DFT results

Within LAK on r²SCAN geometries, an O atom (neighbours In at 2.09 Å (which has 4 O), In at 2.13 Å (4 O), Zn at 2.15 Å (4 O), Zn at 2.16 Å (4 O); 2.55 Å from the defect) at an O vacancy (charge +1; the missing O was bonded to 2 In and 1 Ga; nearest metals Ga at 1.7 Å, In at 2.0 Å, In at 2.3 Å, Ga at 3.3 Å and Zn at 3.8 Å) in low-density amorphous InGaZnO4 (4.75 g/cm³) (remark: a learned potential made the glass; this form is never the stable one in HSE06) is found to have a s contribution to the local spin moment in the PAW sphere of 0.005 electrons and a np↑ − np↓ within the atomic PAW sphere of 0.061 electrons.

Within r²SCAN, an O atom (neighbours Zn at 1.94 Å (which has 4 O), Zn at 1.97 Å (5 O), Zn at 2.02 Å (4 O), In at 2.13 Å (4 O); 3.2 Å from the defect) at an O vacancy (charge +1; the missing O was bonded to 1 In, 1 Ga and 1 Zn; nearest metals In at 2.1 Å, Ga at 2.2 Å, Zn at 2.4 Å, Zn at 3.2 Å and Ga at 3.2 Å) in amorphous multicomponent oxide with In, Ga and Zn cations in a mole ratio of 1:3:6 (remark: a learned potential made the glass; it may ionize in a larger cell; this form is never the stable one in HSE06) is found to have a s contribution to the local spin moment in the PAW sphere of 0.005 electrons and a np↑ − np↓ within the atomic PAW sphere of 0.034 electrons.

Within LAK on r²SCAN geometries, an H atom (neighbours Ga at 1.69 Å (which has 4 O), Ga at 1.69 Å (3 O); nearest O at 2.52 and 2.60 Å) at an O vacancy holding one H (charge 0; as H on metal; the missing O was bonded to 3 Ga; nearest metals Ga at 1.7 Å, Ga at 2.0 Å, Ga at 2.2 Å, Ga at 3.0 Å and Ga at 3.4 Å) in Ga2O3 in the amorphous state (remark: a learned potential made the glass; this form is never the stable one in HSE06) is found to have a s contribution to the local spin moment in the PAW sphere of 0.026 electrons.

Within r²SCAN, an O atom (neighbours Ga at 1.90 Å (which has 3 O), Ga at 1.91 Å (4 O), Ga at 1.97 Å (4 O); 2.18 Å from the defect) at an O vacancy (charge +1; the missing O was bonded to 3 Ga; nearest metals Ga at 1.9 Å, Ga at 1.9 Å, Ga at 2.1 Å, Ga at 3.5 Å and Ga at 3.6 Å) in amorphous multicomponent oxide with In, Ga and Zn cations in a mole ratio of 1:3:2 (remark: a learned potential made the glass; this form is never the stable one in HSE06) is found to have a s contribution to the local spin moment in the PAW sphere of 0.009 electrons and a np↑ − np↓ within the atomic PAW sphere of 0.044 electrons.

Within LAK on r²SCAN geometries, a Zn atom (neighbours O at 1.93, 1.97, 2.01, 2.18 and 2.37 Å; nearest metal Ga at 2.95 Å; 4.99 Å from the defect) at an O vacancy holding one H (charge 0; as H on metal; the missing O was bonded to 2 Ga and 1 Zn; nearest metals Ga at 1.9 Å, Ga at 2.0 Å, Zn at 2.3 Å, Ga at 3.2 Å and Ga at 3.3 Å) in amorphous ternary oxide containing gallium and zinc in a mole ratio of 5 to 1 (remark: a learned potential made the glass; it may ionize in a larger cell; this form is never the stable one in HSE06) is found to have a s contribution to the local spin moment in the PAW sphere of 0.005 electrons, a np↑ − np↓ within the atomic PAW sphere of 0.003 electrons and a nd↑ − nd↓ in the atom's PAW sphere of 0.001 electrons.

Within HSE06 on r²SCAN geometries, an O atom (neighbours Ga at 1.89 Å (which has 5 O), Ga at 1.98 Å (5 O), In at 2.16 Å (5 O); 2.41 Å from the defect) at interstitial H (charge 0; as H on metal; nearest metals Ga at 1.7 Å, Ga at 2.7 Å, In at 2.9 Å, Ga at 3.0 Å and Ga at 3.1 Å) in amorphous multicomponent oxide with In, Ga and Zn cations in a mole ratio of 1:2:1 (remark: a learned potential made the glass; this form is never the stable one in HSE06) is found to have a s contribution to the local spin moment in the PAW sphere of 0.003 electrons and a np↑ − np↓ within the atomic PAW sphere of 0.063 electrons.

A Ga atom (neighbours O at 1.82, 1.86, 1.86 and 1.91 Å; nearest metal Zn at 2.82 Å; 2.09 Å from the defect) at an O vacancy (charge +1; the missing O was bonded to 2 Ga and 1 Zn; nearest metals Ga at 1.6 Å, Zn at 1.8 Å, Ga at 2.1 Å, Zn at 3.4 Å and Zn at 3.4 Å) in amorphous ternary oxide containing gallium and zinc in a mole ratio of 1 to 5 was studied in LAK on r²SCAN geometries (remark: a learned potential made the glass; this form is never the stable one in HSE06), where its s contribution to the local spin moment in the PAW sphere equals -0.002 electrons, its np↑ − np↓ within the atomic PAW sphere equals -0.003 electrons and its nd↑ − nd↓ in the atom's PAW sphere equals 0.000 electrons.

Within LAK on r²SCAN geometries, an O atom (neighbours Ga at 1.80 Å (which has 3 O), Zn at 2.08 Å (5 O), Zn at 2.13 Å (4 O); 2.07 Å from the defect) at an O vacancy (charge +1; the missing O was bonded to 1 In, 1 Ga and 2 Zn; nearest metals Ga at 1.6 Å, In at 2.1 Å, Zn at 2.2 Å, Zn at 2.9 Å and Zn at 2.9 Å) in amorphous multicomponent oxide with In, Ga and Zn cations in a mole ratio of 5:1:6 (remark: a learned potential made the glass; it may ionize in a larger cell; this form is never the stable one in HSE06) is found to have a s contribution to the local spin moment in the PAW sphere of 0.005 electrons and a np↑ − np↓ within the atomic PAW sphere of 0.088 electrons.

Within HSE06 on r²SCAN geometries, an O atom (neighbours Zn at 1.89 Å (which has 4 O), In at 2.05 Å (5 O), In at 2.13 Å (5 O); 2.7 Å from the defect) at an O vacancy (charge +1; the missing O was bonded to 3 In and 1 Zn; nearest metals Zn at 1.8 Å, In at 2.2 Å, In at 2.3 Å, In at 2.5 Å and In at 3.6 Å) in amorphous multicomponent oxide with In, Ga and Zn cations in a mole ratio of 5:1:3 (remark: a learned potential made the glass; it may ionize in a larger cell; this form is never the stable one in HSE06) is found to have a s contribution to the local spin moment in the PAW sphere of 0.004 electrons and a np↑ − np↓ within the atomic PAW sphere of 0.022 electrons.

Within r²SCAN, an In atom (neighbours O at 2.05, 2.09, 2.13, 2.34 and 2.38 Å; nearest metal Ga at 3.18 Å; 2.23 Å from the defect) at an O vacancy (charge +1; the missing O was bonded to 2 In and 2 Ga; nearest metals Ga at 1.8 Å, Ga at 2.1 Å, In at 2.2 Å, In at 2.5 Å and Zn at 3.3 Å) in amorphous In-Ga-Zn oxide (In:Ga:Zn = 2:3:1) (remark: a learned potential made the glass; this form is never the stable one in HSE06) is found to have a s contribution to the local spin moment in the PAW sphere of 0.005 electrons, a np↑ − np↓ within the atomic PAW sphere of 0.003 electrons and a nd↑ − nd↓ in the atom's PAW sphere of 0.002 electrons.

Within r²SCAN, an O atom (neighbours Ga at 1.83 Å (which has 4 O), Zn at 1.93 Å (4 O), Zn at 2.00 Å (4 O); 2.56 Å from the defect) at interstitial H (charge 0; as H on metal; nearest metals Zn at 1.9 Å, Zn at 1.9 Å, Zn at 2.8 Å, Ga at 2.9 Å and Ga at 3.4 Å) in amorphous ternary oxide containing gallium and zinc in a mole ratio of 1 to 2 (remark: a learned potential made the glass; the structure isn't a minimum in HSE06; this form is never the stable one in HSE06) is found to have a s contribution to the local spin moment in the PAW sphere of 0.001 electrons and a np↑ − np↓ within the atomic PAW sphere of 0.043 electrons.

A Ga atom (neighbours O at 1.83, 1.84, 1.88 and 1.94 Å; nearest metal Ga at 2.80 Å; 2.63 Å from the defect) at interstitial H (charge 0; as H on metal; nearest metals Ga at 2.1 Å, Ga at 2.1 Å, Ga at 2.6 Å, Ga at 3.0 Å and Ga at 3.1 Å) in amorphous ternary oxide containing indium and gallium in a mole ratio of 1 to 5 was studied in r²SCAN (remark: a learned potential made the glass; this form is never the stable one in HSE06), where its s contribution to the local spin moment in the PAW sphere equals -0.002 electrons, its np↑ − np↓ within the atomic PAW sphere equals -0.003 electrons and its nd↑ − nd↓ in the atom's PAW sphere equals -0.001 electrons.

An In atom (neighbours O at 2.10, 2.12, 2.14, 2.22, 2.26 and 2.28 Å; nearest metal Ga at 2.93 Å; 4.94 Å from the defect) at an O vacancy (charge +1; the missing O was bonded to 3 In and 1 Zn; nearest metals In at 2.0 Å, In at 2.3 Å, Zn at 2.4 Å, In at 2.4 Å and Zn at 3.2 Å) in amorphous In-Ga-Zn oxide (In:Ga:Zn = 4:1:1) was studied in r²SCAN (remark: a learned potential made the glass; it may ionize in a larger cell; this form is never the stable one in HSE06), where its s contribution to the local spin moment in the PAW sphere equals 0.003 electrons, its np↑ − np↓ within the atomic PAW sphere equals 0.002 electrons and its nd↑ − nd↓ in the atom's PAW sphere equals 0.000 electrons.

Within HSE06 on r²SCAN geometries, an O atom (neighbours Ga at 1.81 Å (which has 4 O), Ga at 1.86 Å (3 O), In at 2.25 Å (6 O); 2.69 Å from the defect) at an O vacancy (charge +1; the missing O was bonded to 1 In, 1 Ga and 2 Zn; nearest metals Ga at 1.7 Å, Zn at 2.2 Å, In at 2.4 Å, Zn at 2.9 Å and Ga at 3.2 Å) in amorphous In-Ga-Zn oxide (In:Ga:Zn = 1:1:2) (remark: a learned potential made the glass; this form is never the stable one in HSE06) is found to have a s contribution to the local spin moment in the PAW sphere of 0.006 electrons and a np↑ − np↓ within the atomic PAW sphere of 0.059 electrons.

An O atom (neighbours Zn at 1.93 Å (which has 4 O), Ga at 1.96 Å (6 O), In at 2.16 Å (4 O), Ga at 2.24 Å (5 O); 4.01 Å from the defect) at an O vacancy holding one H (charge 0; as H on metal; the missing O was bonded to 2 In, 1 Ga and 1 Zn; nearest metals Zn at 2.1 Å, In at 2.2 Å, In at 2.2 Å, Ga at 2.2 Å and Zn at 3.4 Å) in amorphous In-Ga-Zn oxide (In:Ga:Zn = 2:1:3) was studied in LAK on r²SCAN geometries (remark: a learned potential made the glass; this form is never the stable one in HSE06), where its s contribution to the local spin moment in the PAW sphere equals 0.004 electrons and its np↑ − np↓ within the atomic PAW sphere equals 0.083 electrons.

Within HSE06 on r²SCAN geometries, an O atom (neighbours Ga at 1.85 Å (which has 4 O), Zn at 1.98 Å (4 O), Zn at 2.05 Å (5 O); H at 2.24 Å; 2.24 Å from the defect) at interstitial H (charge 0; as H on metal; nearest metals Zn at 1.7 Å, Zn at 1.9 Å, Ga at 3.1 Å, Zn at 3.4 Å and Ga at 3.6 Å) in amorphous ternary oxide containing gallium and zinc in a mole ratio of 1 to 1 (remark: a learned potential made the glass; the structure isn't a minimum in HSE06; this form is never the stable one in HSE06) is found to have a s contribution to the local spin moment in the PAW sphere of 0.008 electrons and a np↑ − np↓ within the atomic PAW sphere of 0.200 electrons.